Computed values

According to HSE06 hybrid DFT, RuAl5 (#164) (remark: doubtful: it includes the strain energy of another functional's geometry) has a formation energy of -0.21 eV/atom.
At the HSE12s level, ZrVSn (#129) shows a calculated band gap of 0.00 eV.
At the HSE06 hybrid DFT level, Na2GeBr2Cl2 (#65) shows a calculated band gap of 3.69 eV.
At the DFT-LDA level, Pb2HgSe2Te (#164) shows a volume of 27.2 Å³/atom.
According to Stillinger-Weber (force field), HgZn2CdSSe3 (Cm) (+1.5% biaxial strain in the (001) plane) has an energy relative to the unstrained cell of 3.497 meV/atom and a mean in-plane stress, positive in tension of 1.521 GPa.
At the r2SCAN meta-GGA level, TaRu2Pt (C2/m) shows a density of states within about 0.4 eV of the Fermi level of 0.682 states/eV per atom and a highest zone-centre vibration of the computed cell of 237.5 cm⁻¹.
At the r²SCAN+D3(BJ) level, Bi2Sb2S2TeSe3 (#8) shows a formation energy of -0.34 eV/atom.
At the SCAN+rVV10 level, copper aluminium ditelluride (#115) shows a volume of 26.7 Å³/atom.
At the r2SCAN meta-GGA level, In3GaAlN5 (#160) (-1.5% biaxial strain in the (10-10) plane) shows an energy relative to the unstrained cell of 5.764 meV/atom and a mean in-plane stress, positive in tension of -4.541 GPa.
According to AM05, CuZn6 (#225) has a volume of 14.6 Å³/atom.
According to r2SCAN meta-GGA, Dy4Pt4BiSb3 (P-43m) has a volume of 24.3 Å³/atom.
According to r2SCAN meta-GGA, LaLu3N2Se2F2 (#8) (-0.5% biaxial strain in the (010) plane) has a lowest optical phonon at the zone centre (negative if imaginary) of 65.77 cm⁻¹, a mean electronic relative permittivity of 5.598 and a long-wavelength refractive index (mean over directions) of 2.366.
According to r²SCAN+D4, RbNaCa2P2 (P4mm) has a hole mass (harmonic mean over directions) of 0.815 m_e.
At the DFT (PBEsol) level, CdHg2ZnTe4 (Amm2) shows a shear modulus (Hill average) of 15.49 GPa, a Young's modulus (Hill average) of 41.51 GPa, a highest zone-centre vibration of the computed cell of 164.9 cm⁻¹, an energy of mixing from Cd3ZnTe4 and Hg3ZnTe4 in the Amm2 structure of 1.788 meV/atom, a Poisson's ratio (Hill average) of 0.340 and a longitudinal speed of sound in a polycrystal of 3.036 km/s.
At the DFT (PBEsol) level, BaSr2Zn (I4/mmm) shows a volume of 41.2 Å³/atom.
According to r2SCAN meta-GGA, SnB2TiO6 (#148) (-1.6% biaxial strain in the (11-20) plane) has a lattice constant c of 15.81 Å, a density of 4.336 g/cm³, a mean distance to the nearest neighbour of 1.539 Å, a shortest distance from B to its first shell of neighbours of 1.369 Å, a longest distance from B to its first shell of neighbours of 1.373 Å and a strain normal to the (11-20) plane of 1.008 %.